formula, symmetry, system, functional, remark, result
dissociation of adsorbed CHN(CH)CHCHN into adsorbed CHN(C)CHCHN and H on the Co/Si-terminated CoSi2(110) surface, -, -, rev-vdW-DF2, this method missed its lab check, activation energy from the adsorbed reactant 0.91 eV
"HfO2 in the antipolar Pbca structure, dual-substituted on the cation sublattice with 6.25% Sc and 3.12% Mo", -, "stress-free, one quasi-random Hf29Sc2MoO64 cell", GGA-PBEsol, not checked against measurements, energy relative to the polar orthorhombic Pca2_1 phase -13.7 meV per formula unit
Sb interstitial in a-Ta39Al14N47, -, "relaxed from the largest voids, mean over sites", RPBE on r2SCAN geometries, not checked against measurements; a learned potential made the glass, E_sol (ref. bulk Sb) 2.47 eV
individual aluminum adatom on the surface of monolayer 1T-ZrS2, -, -, transition-state theory on rev-vdW-DF2 with r2SCAN+rVV10's prefactor, the same calculation in r2SCAN+rVV10 missed its lab check on barriers, "rate constant k_hop(25 °C) per path, easiest direction 2.8e+09 s⁻¹; rate constant k_hop(100 °C) per path, easiest direction 1.2e+10 s⁻¹; rate constant k_hop(250 °C) per path, easiest direction 6.3e+10 s⁻¹; rate constant k_hop(400 °C) per path, easiest direction 1.6e+11 s⁻¹"
3.7 HF/nm² adsorbed on hydroxylated monoclinic ZrO2(001) with an initial bridging-OH coverage of 7.5 nm⁻², -, 1.07 nm² cell, r2SCAN+rVV10, from a provisional projection, "initial-state average ICOHP of the back bonds to O left unbroken, for surface Zr that gains 1 added F neighbours -4.60 eV; final-state average ICOHP of the unbroken back bonds to O of surface Zr atoms having 1 added F neighbors -3.90 eV"
VSi2 (vanadium disilicide), P6222, "oxygen atoms inserted at random interstitial positions, 12.2 per 100 lattice sites, begun with parallel moments, atoms at rest, averaged over directions, two spin channels in parallel", r2SCAN + Kubo-Greenwood on PBEsol geometries, "not checked against measurements; spin mixing could raise it; the true value may be far higher, owing to localization; the host has few or slow carriers, so it may be off severalfold; some moments ended antiparallel, which may not be the lowest order; the interstitials may not be on their most stable site; another site could change it twofold or more; this functional tends to overestimate metals' moments", residual resistivity ρ_0 384 μΩ cm; specific residual resistivity of the defects ρ_0/c 32 μΩ cm per % of sites
Q³ α-cristobalite SiO2(101) surface (4.9 SiOH nm⁻²), -, "band of the O-H stretch of OH bonded to Hf and Si (one mode per cell) at the reacting site before the step Hf-O-H* + Hf(NMe2)4 → Hf-O-Hf(NMe2)3* + HNMe2 (earlier: HfCl4 binds at O-H and loses Cl as HCl, then H2O replaces the grafted group's Cl with OH, releasing HCl (three times)), 1.6 nm² cell", GGA-PBEsol, such values missed their lab check in r2SCAN+rVV10, harmonic vibrational wavenumber ν̃ 3541 cm-1
zinc-blende GaP, F-43m, "Zn on Ga's site next to a vacancy of P, charge +1, spin 1/2, about C3v symmetry, nucleus: Zn with 3 P at 2.30 Å, part of the defect, 4.32 Å from the atom with the most spin", r2SCAN on HSE06 geometries, this charge is never the stable one; the isotropic part lacks core polarization, a_iso(⁶⁷Zn) 2.71 MHz; Zn-67 anisotropic HFCC A_dip (A∥ = A_iso + 2A_dip) 1.03 MHz
clean Si(111)-2 × 2 bearing adatoms, -, "band of the umbrella of GeH3 bonded to Si (2 modes per cell) at the reacting site after the step Ge2H6(g) → GeH3* + GeH3* (at an adatom and the nearest rest atom (bare Si and bare Si)), 1.5 nm² cell", GGA-PBEsol, "not checked against measurements; the product may have lower forms; rough, from few k-points", "I_IR per cell (in-plane, x + y) 6.3 km/mol"
carbon interstitial in the subsurface region of ScSi(010) (Sc-terminated), -, "axes c < a < b, 1.7 C atoms/nm², most stable site 2.15 to 4.3 Å deep", rev-vdW-DF2, "run without spin, though it may be magnetic", maximum displacement of the host atoms 0.22 Å; strain energy in the host matrix 0.53 eV
"rutile GeO2, clean (110) surface", -, "ordered monolayer of the amine C12H27N (R-NH2 → RNH2*, R = dodecyl), 2.8 molecules per nm², 1 per cell", r2SCAN+rVV10 on rev-vdW-DF2 geometries, this kind of calculation missed its lab check; sensitive to the slab's thickness; such changes were mostly too negative, Φ_coated − Φ_uncoated (step in E_vac at zero band bending) -2.82 eV
amorphous In-Ga-Zn-O (In:Ga:Zn = 1:3:6), -, "O atom (bonded to 1 In and 3 Zn; 2.54 Å from the defect) at interstitial H (charge -1; as H on metal; nearest metals Zn at 1.7 Å, Zn at 1.8 Å, Zn at 1.9 Å, Zn at 2.4 Å and Ga at 3.1 Å)", r²SCAN, such values missed their lab check; a learned potential made the glass; usually not the lowest form at this charge; includes a lasting rearrangement of the glass, ¹⁷O C_Q 2.08 MHz; quadrupolar asymmetry parameter η_Q 0.17
GaN (gallium mononitride), -, "pair made of Be substituting for Ga and Be substituting for Ga, charge -1, spin 1/2, about Cs symmetry, nucleus: N with 1 Be at 1.83 Å and 3 Ga at 1.93 Å, 2.76 Å from the atom with the most spin", DD-PBE0 on HSE06 geometries, -, isotropic ¹⁴N hfcc 12.4 MHz; ¹⁴N anisotropic hyperfine constant b (A∥ = a + 2b) 3.39 MHz; ¹⁴N NQCC -0.68 MHz; N↑ − N↓ in the atom's Voronoi cell 0.063 electrons
AlN (aluminium nitride), -, "pair made of Zr substituting for Al and Ga substituting for Al, charge 0, spin 1/2, about Cs symmetry", PBEsol on HSE06 geometries, -, summed spin population Σρ(Al) 0.21 electrons; summed spin population Σρ(Ga) 0.02 electrons; summed spin population Σρ(N) 0.25 electrons; summed spin population Σρ(Zr) 0.52 electrons
amorphous In-Ga-Zn-O (In:Ga:Zn = 1:4:1), -, "O atom (bonded to 1 In, 2 Ga and 1 Zn; 3.16 Å from the defect) at an O vacancy (charge 0; the missing O was bonded to 3 In and 1 Ga; nearest metals Ga at 1.6 Å, In at 1.8 Å, In at 2.6 Å, In at 2.7 Å and Ga at 3.2 Å)", HSE06 on r2SCAN geometries, such values missed their lab check; a learned potential made the glass, ¹⁷O C_Q 3.72 MHz
reaction Rh(hfac)(CO)2* → Rh(CF3C(O)CC(CF3)O)(CO)2* + H* on Rh(111) precovered with 4.5 C2H5 per nm², -, "1.57 nm² cell, hfac: hexafluoroacetylacetonate", RPBE//rev-vdW-DF2, "the barrier may be too high, as the path starts above the reactants' lowest state; the reactant is unbound in this method, so this means little", activation energy from the adsorbed reactant 2.58 eV